Computed values

Within r²SCAN, K2SnBr6 (Fm-3m) (on the lattice of K2SnCl6) is found to have a CBM effective mass of 0.24 m_0.
Sn2GeS6 (P-3m1, no. 164) was studied in LDA, where its CBM effective mass equals 0.46 m_0.
Within TASK, C4H8N10O8 (P-1) (at 3 GPa) (remark: doubtful) is found to have a CBM effective mass of 4.50 m_0.
CoRh3As4S4 (R3) was studied in rSCAN, where its CBM effective mass equals 0.55 m_0.
Within GAM, C18H4Br4N4S4 (P-1, no. 2) (remark: doubtful) is found to have a CBM effective mass of 1.45 m_0.
Ga4AlBP4Sb2 (Cm, no. 8) was studied in r²SCAN, where its CBM effective mass equals 0.28 m_0.
tungsten(IV) selenide (P-6m2, no. 187) (under biaxial strain of -1.5% in the (0001) plane) was studied in HSE06+D3, where its CBM effective mass equals 0.44 m_0.
Within BEEF-vdW, C10H4Cl5NO2S (P-1, no. 2) (-1% uniaxial deformation along [001]) is found to have a CBM effective mass of 5.51 m_0.